First-principles data

DFT (PBEsol) predicts that Ge substituting for In in Ti3InN in Pm-3m (25% Ge) (remark: doubtful) has a mean distance from the doped site to its 12 nearest neighbours of 2.868 Å. DFT (r2SCAN) gives a substitutional zirconium impurity at the strontium site in SrGeO₃ in No. 221 (sublattice concentration 1/8) (remark: doubtful: the result may have an error that comes from the set-up or the analysis) a mean distance from the doped site to its 12 nearest neighbours of 2.565 Å.